First-principles data

crystal, space group, case, method, remark, result
CoPt3Ni2, P2/m, -, WC, -, DOS within ~0.4 eV of E_F 1.317 states/eV per atom; spin polarization near E_F -38.09 %; max. atomic spin moment m_s 1.918 μB
TaTi2RuO8, Pmmm, -, SCAN, -, DOS within ~0.4 eV of E_F 0.292 states/eV per atom; spin polarization near E_F -55.76 %; max. atomic spin moment m_s 0.956 μB
TiTaNb5N7, I4mm, at 4 GPa, DFT-PBE, -, DOS within ~0.4 eV of E_F 0.444 states/eV per atom
cubic V4GaS8, -, +2.4% uniaxial strain along [001], DFT-PBEsol, "doubtful: the average over energy may be far from the value at the Fermi level itself, and can even change the other way", DOS within ~0.4 eV of E_F 0.415 states/eV per atom; spin polarization near E_F -26.39 %
InAuO, P-42m, -, DFT (LDA), -, DOS within ~0.4 eV of E_F 0.219 states/eV per atom
orthorhombic dinickel silicide, -, +2% uniaxial strain along [100], DFT (r2SCAN), -, DOS within ~0.4 eV of E_F 0.385 states/eV per atom
Ni5Ge3, C2/c, at 5 GPa, DFT-PBEsol, -, DOS within ~0.4 eV of E_F 0.514 states/eV per atom
TiTaC2, P2/m, "+1.5% uniaxial strain along [001], other dimensions held", DFT-PBE, -, DOS within ~0.4 eV of E_F 0.296 states/eV per atom
HfZrN2, P4mm, -2% biaxial strain in the (001) plane, DFT-PBEsol, -, DOS within ~0.4 eV of E_F 0.290 states/eV per atom; average in-plane stress (σ_xx + σ_yy)/2 (tensile > 0) -16.11 GPa
ZrRuP, Pnma, -0.5% uniaxial strain along [001], DFT-PBEsol, -, DOS within ~0.4 eV of E_F 0.542 states/eV per atom; strain-induced change in total energy 0.316 meV atom⁻¹; axial stress under uniaxial loading (tensile positive) -1.491 GPa
Mn3PdN antiperovskite, -, no spin, DFT-PBE, -, DOS within ~0.4 eV of E_F 1.426 states/eV per atom; energy relative to the FM-initialized state 193.6 meV per Mn atom
CoAuIn2, Cmmm, -, r²SCAN+rVV10, "doubtful: the average over energy may be far from the value at the Fermi level itself, and can even change the other way", DOS within ~0.4 eV of E_F 0.402 states/eV per atom; spin polarization near E_F -27.84 %
Hf2Zr3Se10, C2/m, -, WC, doubtful, DOS within ~0.4 eV of E_F 0.350 states/eV per atom
Ti8C5, R-3m, -, rev-vdW-DF2, "doubtful: the average over energy may be far from the value at the Fermi level itself, and can even change the other way", DOS within ~0.4 eV of E_F 0.515 states/eV per atom
Mg14AlSb, P-6m2, -, SCAN, -, DOS within ~0.4 eV of E_F 0.391 states/eV per atom
CoNiO2, P2/m, +0.8% biaxial strain in the (100) plane, AM05, doubtful, DOS within ~0.4 eV of E_F 1.049 states/eV per atom
Pt7Si4, Imm2, +1% biaxial strain in the (100) plane, WC, -, DOS within ~0.4 eV of E_F 0.323 states/eV per atom
HfTa3Si4, Pm, -, DFT (LDA), -, DOS within ~0.4 eV of E_F 0.480 states/eV per atom
MnFeNi6, Cmmm, +1.5% biaxial strain in the (001) plane, DFT-PBEsol, -, DOS within ~0.4 eV of E_F 0.847 states/eV per atom; spin polarization near E_F -20.26 %; max. atomic spin moment m_s 3.149 μB; strain-induced change in total energy 3.936 meV atom⁻¹; average in-plane stress (σ_xx + σ_yy)/2 (tensile > 0) 3.821 GPa
NaInPCl, P2/m, at 3 GPa, DFT-PBE, doubtful, DOS within ~0.4 eV of E_F 0.211 states/eV per atom
Ga2NP, P3m1, -, rev-vdW-DF2, -, DOS within ~0.4 eV of E_F 0.196 states/eV per atom
ZrTaTi2Ge2Si6, C2, -, AM05, -, DOS within ~0.4 eV of E_F 0.285 states/eV per atom
HgSnMgO3, Pmm2, at 12 GPa, DFT (r2SCAN), doubtful, DOS within ~0.4 eV of E_F 0.073 states/eV per atom
Hf2ZrNbO8, Amm2, -, DFT-PBEsol, doubtful, DOS within ~0.4 eV of E_F 0.305 states/eV per atom
Y2CoGa8, P4/mmm, +2% uniaxial strain along [001], DFT-PBE, -, DOS within ~0.4 eV of E_F 0.369 states/eV per atom; strain-induced change in total energy 2.808 meV atom⁻¹; axial stress under uniaxial loading (tensile positive) 2.450 GPa
IrNiCuAl3, Cmcm, on the lattice of CoNiCuAl3, DFT-PBEsol, -, DOS within ~0.4 eV of E_F 0.364 states/eV per atom
Hf3Zr3AlGe, R-3, on the lattice of Hf3Zr3AlSn, DFT (r2SCAN), -, DOS within ~0.4 eV of E_F 1.092 states/eV per atom
Pd8Ge3Si, Pmm2, at 4 GPa, DFT (LDA), -, DOS within ~0.4 eV of E_F 0.429 states/eV per atom
Mg3Si2GeAs6, P31m, -, DFT-PBEsol, -, DOS within ~0.4 eV of E_F 0.306 states/eV per atom
TiV3O8, P2/m, -, DFT (LDA), -, DOS within ~0.4 eV of E_F 0.556 states/eV per atom; spin polarization near E_F 58.03 %; max. atomic spin moment m_s 0.867 μB
delta-molybdenum mononitride, P6_3mc, -, PW91, -, DOS within ~0.4 eV of E_F 0.409 states/eV per atom
tetragonal tin monoxide, -, -, DFT (LDA), -, DOS within ~0.4 eV of E_F 0.060 states/eV per atom